DFT results

Calculations on an O atom (bonded to 3 Al at 1.73 to 2.03 Å; 3.3 Å from the defect's centre; 2.5 Å into the amorphous Al2O3 from the interface) at a Si dangling bond (backed by two Si and one O) (charge -1; 0.6 Å into the Si from the interface) in a stack of Al2O3 on Si(001) with r2SCAN ΔSCF on HSE06 geometries (remark: atoms' shifts narrowly missed their lab check; one small model of the interface) yield an O 1s core-electron binding energy shift (ΔCEBE), zeroed at the interior average of the amorphous Al2O3 film without the defect of -1.51 eV. With PBEsol ΔSCF on HSE06+D3(BJ) geometries, we obtain for an O atom (bonded to 2 Hf at 1.91 to 1.97 Å with an angle of 122°; 2.3 Å from the defect's centre; 1.2 Å into the amorphous HfO2 from the interface) at an O vacancy (charge +2; 3.1 Å into the amorphous HfO2 from the interface) in a stack of a-HfO2 on monolayer MoS2 (remark: atoms' shifts narrowly missed their lab check; one small model of the interface) an O 1s chemical shift relative to the same atom in the absence of the defect of 0.89 eV, an initial-state O 1s binding energy shift relative to the same atom in the defect-free structure of 0.81 eV and a final-state term of ΔEB(O 1s) relative to the same atom in the defect-free model of 0.08 eV. Calculations on an O atom (in C8H23OSb2Si2; bonded to C and Sb; accepting an H bond from O) of the adsorbed product of the step O-Sb(OEt)2* + Sb(SiMe3)3 → O-Sb(OEt)(Sb(SiMe3)2)* + SiMe3(OEt) (earlier: Sb(OEt)3 binds at O-H and loses OEt as EtOH) on α-cristobalite SiO2(101) surface with 4.9 single silanol groups per nm² (surface concentration Γ = 0.61 nm⁻²) with HSE06 ΔSCF on r2SCAN+rVV10 geometries (remark: not checked against measurements; the product may have lower forms; less sure, as electrons probably drifted into a level that the hole pulls down) yield a core-level O 1s binding-energy shift (relative to O bonded to C and Sb in gaseous Sb(OEt)3) of 0.11 eV. Calculations on an O atom (bonded to Mo, and to Hf of the surface) of intact adsorbed MoO2Cl2 on hydroxylated m-HfO2(001) at a bridging OH coverage of 7.6 nm⁻² (surface concentration Γ = 0.95 nm⁻²) with r2SCAN ΔSCF on r2SCAN+rVV10 geometries (remark: not checked against measurements) yield an O 1s core-electron binding energy shift (ΔCEBE) relative to O bound to Mo in an isolated MoO2Cl2 molecule of -2.27 eV, an O 1s BE shift, initial-state part (reference: O bonded to Mo in gas-phase MoO2Cl2) of -0.77 eV and a final-state effect on the O 1s core-electron binding energy shift from O bonded to Mo in gaseous MoO2Cl2 of -1.50 eV. Calculations on an O atom (bonded to 3 Al at 1.73 to 1.90 Å; 2.8 Å from the defect's centre; 3.5 Å into the amorphous Al2O3 from the electrode's outer plane) at interstitial O (1.7 Å into the amorphous Al2O3 from the electrode's outer plane) in a stack of TiN(001)/a-Al2O3/TiN(001) stack with 5.2 extra O atoms per nm² with LAK ΔSCF on r2SCAN geometries (remark: atoms' shifts narrowly missed their lab check; one small model of the interface; the stack has a lower, rebuilt form; includes a wider rearrangement of the stack; atoms move off their sites; the shift's zero is unsure by a few tenths of an eV) yield an O 1s CLS vs. the mean BE 3–5.5 Å from the metal in defect-free a-Al2O3 of -0.25 eV. With LAK ΔSCF on r2SCAN geometries, we obtain for an O atom (neighbours In at 2.09 Å (which has 5 O), In at 2.12 Å (6 O), In at 2.20 Å (5 O), In at 2.39 Å (5 O); 2.7 Å from the defect) at interstitial H (charge -1; as H on metal; nearest metals In at 1.8 Å, In at 2.3 Å, In at 2.4 Å, In at 3.6 Å and In at 3.7 Å) in amorphous In-Zn oxide (In:Zn = 5:1) (remark: not checked against measurements; a learned potential made the glass; usually not the lowest form at this charge; includes a lasting rearrangement of the glass; without the cell's charged background, about 0.2 eV higher per unit of positive charge) a core-electron binding energy shift ΔCEBE of O 1s from the O mean in the defect-free film of 0.38 eV. Calculations on Ge on Zr's site next to Ta on Zr's site in monoclinic ZrO2 (P21/c) (charge -1, atom: O with 1 Ta at 2.07 Å and 2 Zr at 2.15 to 2.17 Å, 2.1 Å from the defect) with HSE06 ΔSCF on r2SCAN geometries (remark: such values missed their lab check) yield an O 1s BE shift referenced to the same crystallographic site in the pristine host of -0.62 eV and an O 1s XPS chemical shift vs. the mean of all oxygen sites in the defect-free crystal of -0.37 eV. With PBEsol ΔSCF on r2SCAN+rVV10 geometries, we obtain for an O atom (in CHO2; bonded to C, and to Ga of the surface; one of 2 alike) of the adsorbed product of the step OH* + HCOOH → O2CH* + H2O on hydroxyl-covered β-Ga2O3(010) slab with 5.8 terminal and 5.8 bridging OH per nm² of surface (surface concentration Γ = 0.73 nm⁻²) (remark: not checked against measurements; the product may have lower forms) an O 1s core-electron binding energy shift (ΔCEBE) relative to O bound to C in an isolated HCOOH molecule of -1.65 eV. Calculations on an O atom (bonded to 1 O at 1.46 Å and 3 Hf at 2.09 to 2.29 Å; 1.5 Å from the defect's centre; 2.4 Å into the amorphous HfO2 from the interface) at an O dangling bond (backed by three Hf) (charge +1; 1.5 Å into the amorphous HfO2 from the interface) in a stack of a-HfO2 on monolayer WS2 with r2SCAN ΔSCF on HSE06+D3(BJ) geometries (remark: atoms' shifts narrowly missed their lab check; one small model of the interface; the defect has rebonded away from its first site) yield an O 1s core-electron binding energy shift (ΔCEBE), zeroed at the interior average of the amorphous HfO2 film without the defect of 2.78 eV. Calculations on an O atom (neighbours Ga at 1.81 Å (which has 4 O), Ga at 1.82 Å (4 O), Zn at 2.07 Å (4 O); 3.41 Å from the defect) at an O vacancy (charge 0; the missing O was bonded to 2 Ga and 1 Zn; nearest metals Ga at 1.2 Å, Ga at 1.6 Å, Zn at 2.5 Å, Ga at 3.1 Å and Ga at 3.3 Å) in gallium zinc oxide (amorphous, 5 Ga per 1 Zn) with HSE06 ΔSCF on r2SCAN geometries (remark: not checked against measurements; a learned potential made the glass) yield a core-electron binding energy shift ΔCEBE of O 1s from the O mean in the defect-free film of -0.38 eV. With r2SCAN ΔSCF, we obtain for an O atom (neighbours Ga at 1.81 Å (which has 4 O), Zn at 1.83 Å (3 O), Zn at 1.96 Å (4 O); 2.87 Å from the defect) at an O vacancy (charge +2; the missing O was bonded to 1 In, 1 Ga and 1 Zn; nearest metals Zn at 2.4 Å, Ga at 2.8 Å, In at 2.9 Å, Ga at 3.1 Å and Ga at 3.2 Å) in amorphous In-Ga-Zn oxide (In:Ga:Zn = 1:2:1) (remark: not checked against measurements; a learned potential made the glass; without the cell's charged background, about 0.2 eV higher per unit of positive charge) a core-electron binding energy shift ΔCEBE of O 1s from the O mean in the defect-free film of 0.48 eV. Calculations on a Zn atom occupying an In lattice site paired with a C atom occupying an O lattice site in cubic indium(III) oxide (charge +3, on the In site with 6 O at 2.13 to 2.23 Å, atom: O with 1 C at 1.29 Å and 2 In at 2.28 to 2.35 Å, 1.3 Å from the defect) with PBEsol ΔSCF on r2SCAN geometries (remark: such values missed their lab check) yield a ΔEB(O 1s) relative to the perfect crystal of 3.21 eV. With HSE06 ΔSCF on r2SCAN geometries, we obtain for an O atom (neighbours Ga at 1.89 Å (which has 5 O), Zn at 2.07 Å (4 O), In at 2.13 Å (5 O); 2.5 Å from the defect) at interstitial H (charge -1; as H on metal; nearest metals In at 1.8 Å, Ga at 1.9 Å, Zn at 2.5 Å, Zn at 3.2 Å and In at 3.3 Å) in amorphous In-Ga-Zn oxide (In:Ga:Zn = 2:1:3) (remark: not checked against measurements; a learned potential made the glass; usually not the lowest form at this charge; includes a lasting rearrangement of the glass; without the cell's charged background, about 0.2 eV higher per unit of positive charge) a core-electron binding energy shift ΔCEBE of O 1s from the O mean in the defect-free film of -0.84 eV. Calculations on an O atom (bonded to 2 Si at 1.61 Å with an angle of 149°; 4.4 Å from the defect's centre; 3.8 Å into the amorphous SiO2 from the interface) at a Si dangling bond (backed by two N and one O) with added O (charge -1; 0.1 Å into the amorphous Si3N4 from the interface) in a stack of SiO2/Si3N4 interface with PBEsol ΔSCF on HSE06 geometries (remark: atoms' shifts narrowly missed their lab check; one small model of the interface; a lower structure may be missing) yield an O 1s core-electron binding energy shift (ΔCEBE), zeroed at the interior average of the amorphous SiO2 film without the defect of -0.48 eV, an O 1s binding energy shift due to initial-state effects, relative to the line averaged over the interior of the amorphous SiO2 before the defect is introduced of -0.45 eV and a ΔBE(O 1s), final-state component, w.r.t. avg. BE inside defect-free a-SiO2 of -0.03 eV. With PBEsol ΔSCF on HSE06 geometries, we obtain for an O atom (bonded to 1 Ga at 1.83 Å and 2 Zn at 1.91 to 1.97 Å; 4.8 Å from the defect's centre; 1.4 Å into the amorphous InGaZnO4 from the interface) at an O vacancy (charge 0; 2.4 Å into the amorphous InGaZnO4 from the interface) in a stack of amorphous HfO2 on an amorphous InGaZnO4 substrate (remark: atoms' shifts narrowly missed their lab check; one small model of the interface; includes a wider rearrangement of the stack; atoms move off their sites; not converged with the cell's size) an O 1s chemical shift relative to the same atom in the absence of the defect of -0.14 eV and an initial-state O 1s binding energy shift relative to the same atom in the defect-free structure of -0.10 eV. Calculations on an O atom (bonded to 1 H at 0.99 Å, 1 Al at 1.79 Å and 1 Ga at 2.04 Å; bonded to the added H; 0.8 Å into the amorphous InGa3Zn2O8 from the interface) at interstitial H (charge +1; 1.6 Å into the amorphous InGa3Zn2O8 from the interface) in a stack of amorphous Al2O3 on an amorphous InGa3Zn2O8 substrate with PBEsol ΔSCF on HSE06 geometries (remark: atoms' shifts narrowly missed their lab check; one small model of the interface) yield an O 1s chemical shift relative to the same atom in the absence of the defect of 1.75 eV, an initial-state O 1s binding energy shift relative to the same atom in the defect-free structure of 1.08 eV and a final-state term of ΔEB(O 1s) relative to the same atom in the defect-free model of 0.67 eV. Calculations on an O atom (in C4FeO4; bonded to C; 2.7 Å above the adsorbate-free surface's top heavy atom; one of 2 alike) of the adsorbed product of the step Fe(CO)5 → Fe(CO)4* + CO on hydroxylated alpha-phase Al2O3 (0001) with 15.3 × 10¹⁴ bridging OH groups per cm² (surface concentration Γ = 0.73 nm⁻²) with PBEsol ΔSCF on r2SCAN+rVV10 geometries (remark: not checked against measurements; the product may have lower forms; less sure, as electrons probably drifted into a level that the hole pulls down) yield an O 1s core-level shift vs. the mean of the 5 O atoms bonded to C in gas-phase Fe(CO)5 of -2.19 eV. Calculations on a surface O atom (bonded to H and 3 La, and to Zr of the adsorbate; donating an H bond to O; 0.1 Å below the adsorbate-free surface's top heavy atom) beside the adsorbed product of the step O-Zr(NMe2)3* + H2O → O-Zr(NMe2)2(OH)* + HNMe2 (earlier: Zr(NMe2)4 binds at O-H and loses NMe2 as HNMe2) on hydroxylated hexagonal La2O3(0001), with 10.0 OH per nm² (coverage 0.83 per nm²) with r2SCAN ΔSCF on r2SCAN+rVV10 geometries (remark: its lab check passed, but had no case like this; one of several forms of this termination; the surface is metastable, as it has a lower form; the substrate's O line converged slowly; the product may have lower forms; a little less sure, as it converged slowly) yield a ΔEB(O 1s) relative to the substrate line of 2.06 eV and an O 1s core-level shift from the substrate line (final-state part only) of 1.16 eV. Calculations on an O atom (bonded to 2 Ga at 1.88 to 1.94 Å and 1 Zn at 1.93 Å; 2.9 Å from the defect's centre; 3.5 Å into the amorphous InGaZnO4 from the interface) at an O vacancy with added 2 Cl (charge 0; 1.9 Å into the amorphous InGaZnO4 from the interface) in a stack of a-SiO2/a-InGaZnO4 stack (model 2) with r2SCAN ΔSCF on HSE06 geometries (remark: atoms' shifts narrowly missed their lab check; one small model of the interface; includes a wider rearrangement of the stack) yield an O 1s chemical shift relative to the same atom in the absence of the defect of -0.37 eV. Calculations on an O atom (in C5H7O2; bonded to C, and to Sn of the surface; one of 2 alike) of reacted acetylacetone (enol) (split into C5H7O2 (on Sn) and H (on O)) on SnO2(110) (rutile, clean surface) (surface concentration Γ = 0.78 nm⁻²) with HSE06 ΔSCF on r2SCAN+rVV10 geometries (remark: not checked against measurements; other products may be lower) yield a core-level shift (CLS) of O 1s with respect to O bound to C in the free acetylacetone molecule of 0.58 eV. Calculations on an O atom (neighbours Ga at 1.83 Å (which has 4 O), Ga at 1.84 Å (4 O), Ga at 1.95 Å (5 O)) in amorphous In-Ga oxide (In:Ga = 1:5) (defect-free, quenched sample 7) with r2SCAN ΔSCF (remark: not checked against measurements; a learned potential made the glass) yield a core-electron binding energy shift ΔCEBE of O 1s from the O mean in the defect-free film of 0.46 eV. With PBEsol ΔSCF on HSE06 geometries, we obtain for an O atom (bonded to 2 Si at 1.68 to 1.69 Å and 1 Hf at 2.72 Å; 4.3 Å from the defect's centre; 0.4 Å into the amorphous HfO2 from the interface) at a Si dangling bond (backed by three Si) with N in place of the Si (charge 0; 1.0 Å into the Si from the interface) in a stack of HfO2-on-silicon system with (001) substrate orientation (remark: atoms' shifts narrowly missed their lab check; one small model of the interface) an O 1s core-electron binding energy shift (ΔCEBE), zeroed at the interior average of the amorphous HfO2 film without the defect of 1.21 eV, an O 1s binding energy shift due to initial-state effects, relative to the line averaged over the interior of the amorphous HfO2 before the defect is introduced of 1.18 eV and a ΔBE(O 1s), final-state component, w.r.t. avg. BE inside defect-free a-HfO2 of 0.03 eV. Calculations on an O atom (neighbours Ga at 1.83 Å (which has 4 O), In at 2.06 Å (5 O), In at 2.25 Å (6 O); H at 2.07 Å; 2.07 Å from the defect) at an O vacancy holding one H (charge -1; as H on metal; the missing O was bonded to 2 In and 2 Ga; nearest metals Ga at 1.6 Å, Ga at 1.7 Å, In at 2.5 Å, In at 2.9 Å and In at 3.5 Å) in amorphous multicomponent oxide with In, Ga and Zn cations in a mole ratio of 3:2:1 with HSE06 ΔSCF on r2SCAN geometries (remark: not checked against measurements; a learned potential made the glass; metals trap two of the electrons, and in HSE06 such forms are almost never as stable as charge +1; includes a lasting rearrangement of the glass; without the cell's charged background, about 0.2 eV higher per unit of positive charge) yield a core-electron binding energy shift ΔCEBE of O 1s from the O mean in the defect-free film of 0.06 eV. With r2SCAN ΔSCF, we obtain for an O atom (neighbours Zn at 1.87 Å (which has 3 O), Zn at 2.01 Å (4 O), Zn at 2.03 Å (3 O), Zn at 2.03 Å (5 O); 2.61 Å from the defect) at an O vacancy holding one H (charge +1; as H on metal; the missing O was bonded to 4 Zn; nearest metals Zn at 1.7 Å, Zn at 1.9 Å, Zn at 2.1 Å, Zn at 2.4 Å and Zn at 3.4 Å) in gallium zinc oxide (amorphous, 1 Ga per 2 Zn) (remark: not checked against measurements; a learned potential made the glass; without the cell's charged background, about 0.2 eV higher per unit of positive charge) a core-electron binding energy shift ΔCEBE of O 1s from the O mean in the defect-free film of 0.40 eV. Calculations on an O atom (of a hydroxyl; neighbours Zn at 2.04 Å (which has 4 O), In at 2.15 Å (5 O), In at 2.28 Å (4 O); H at 1.005 Å; 1.01 Å from the defect) at interstitial H (charge -1; as a hydroxyl; nearest metals In at 2.4 Å, In at 2.6 Å, Zn at 2.6 Å, Zn at 2.8 Å and Ga at 2.9 Å) in a-InGaZnO4 cooled at a rate of 270 × 10¹² K/s with r2SCAN ΔSCF (remark: a learned potential made the glass; it may ionize in a larger cell; metals trap two of the electrons, and in HSE06 such forms are almost never as stable as charge +1; includes a lasting rearrangement of the glass; without the cell's charged background, about 0.2 eV higher per unit of positive charge) yield a core-electron binding energy shift ΔCEBE of O 1s from the O mean in the defect-free film of 0.89 eV. With PBEsol ΔSCF on HSE06 geometries, we obtain for an O atom (bonded to 2 Al at 1.76 to 1.84 Å and 1 Ga at 1.80 Å; 2.8 Å from the defect's centre; 0.2 Å into the amorphous Al2O3 from the interface) at an O vacancy with added F (charge +1; 1.2 Å into the amorphous In3GaZn2O8 from the interface) in a stack of amorphous Al2O3 on an amorphous In3GaZn2O8 substrate (remark: atoms' shifts narrowly missed their lab check; one small model of the interface) an O 1s core-electron binding energy shift (ΔCEBE), zeroed at the interior average of the amorphous Al2O3 film without the defect of 0.22 eV, an O 1s binding energy shift due to initial-state effects, relative to the line averaged over the interior of the amorphous Al2O3 before the defect is introduced of 0.47 eV and a ΔBE(O 1s), final-state component, w.r.t. avg. BE inside defect-free a-Al2O3 of -0.25 eV. With HSE06 ΔSCF on r2SCAN geometries, we obtain for an O atom (neighbours Ga at 1.87 Å (which has 4 O), In at 2.06 Å (7 O), In at 2.18 Å (6 O); 3.84 Å from the defect) at an O vacancy (charge 0; the missing O was bonded to 1 In and 2 Ga; nearest metals Ga at 1.5 Å, In at 1.5 Å, Ga at 2.5 Å, Ga at 3.3 Å and In at 3.4 Å) in indium gallium oxide (amorphous, 1 In per 2 Ga) (remark: not checked against measurements; a learned potential made the glass) a core-electron binding energy shift ΔCEBE of O 1s from the O mean in the defect-free film of 0.06 eV. Calculations on an O atom (neighbours Ga at 1.80 Å (which has 4 O), Zn at 1.89 Å (4 O), Zn at 1.95 Å (3 O); 2.41 Å from the defect) at an O vacancy holding one H (charge +1; as H on metal; the missing O was bonded to 1 In, 1 Ga and 1 Zn; nearest metals Ga at 2.1 Å, Zn at 2.1 Å, In at 2.7 Å, Ga at 2.7 Å and Zn at 3.1 Å) in amorphous multicomponent oxide with In, Ga and Zn cations in a mole ratio of 1:4:1 with r2SCAN ΔSCF (remark: not checked against measurements; a learned potential made the glass; without the cell's charged background, about 0.2 eV higher per unit of positive charge) yield a core-electron binding energy shift ΔCEBE of O 1s from the O mean in the defect-free film of -0.44 eV. Calculations on a hydroxyl's O at interstitial H (charge +1) in indium zinc oxide (amorphous, 1 In per 3 Zn) with r2SCAN ΔSCF (remark: a learned potential made the glass; without the cell's charged background, about 0.2 eV higher per unit of positive charge; some sites include a lasting rearrangement of the glass) yield a site-averaged O 1s CLS (31 sites, site BE minus mean O BE in the defect-free film) of 1.46 eV, an O 1s chemical shift with respect to the average O 1s binding energy in the defect-free film, lowest of 31 sites of 0.79 eV, a highest O 1s core-level shift among 31 sites, relative to the mean O 1s binding energy of the defect-free film of 2.58 eV, a relative O 1s binding energy (O mean in the defect-free film set to zero), mean across the 6 sites with 2 In + 1 Zn coordination of 1.40 eV, a relative O 1s binding energy (O mean in the defect-free film set to zero), mean across the 4 sites with 1 In + 1 Zn coordination of 0.90 eV and a relative O 1s binding energy (O mean in the defect-free film set to zero), mean across the 8 sites with 1 In + 2 Zn coordination of 1.73 eV. With r2SCAN ΔSCF, we obtain for an O atom (neighbours Ga at 1.89 Å (which has 4 O), In at 2.10 Å (5 O), In at 2.18 Å (6 O), In at 2.33 Å (5 O); 2.7 Å from the defect) at interstitial H (charge -1; as H on metal; nearest metals In at 1.9 Å, In at 2.0 Å, Zn at 2.3 Å, Zn at 2.8 Å and In at 3.2 Å) in amorphous multicomponent oxide with In, Ga and Zn cations in a mole ratio of 3:1:2 (remark: not checked against measurements; a learned potential made the glass; usually not the lowest form at this charge; without the cell's charged background, about 0.2 eV higher per unit of positive charge) a core-electron binding energy shift ΔCEBE of O 1s from the O mean in the defect-free film of 0.21 eV. Calculations on the H interstitial paired with an O vacancy in magnesia (charge +1, atom: O with 6 Mg at 2.08 to 2.14 Å, 2.9 Å from the defect) with HSE06 ΔSCF on r2SCAN geometries (remark: such values missed their lab check; the H fills the vacancy) yield a ΔEB(O 1s) relative to the perfect crystal of 0.45 eV. Calculations on an O atom (bonded to 3 Al at 1.83 to 2.03 Å; 1.4 Å from the defect's centre; 2.4 Å into the amorphous Al2O3 from the interface at the N face (000-1) of Al0.25Ga0.75N) at an O vacancy (charge +2; 1.7 Å into the amorphous Al2O3 from the interface at the N face (000-1) of Al0.25Ga0.75N) in a stack of Al2O3 on Al0.25Ga0.75N(0001) with PBEsol ΔSCF on HSE06 geometries (remark: atoms' shifts narrowly missed their lab check; one small model of the interface; the glass has partly ordered; includes a wider rearrangement of the stack) yield an O 1s core-electron binding energy shift (ΔCEBE), zeroed at the interior average of the amorphous Al2O3 film without the defect of 1.18 eV, an O 1s binding energy shift due to initial-state effects, relative to the line averaged over the interior of the amorphous Al2O3 before the defect is introduced of 1.54 eV and a ΔBE(O 1s), final-state component, w.r.t. avg. BE inside defect-free a-Al2O3 of -0.36 eV.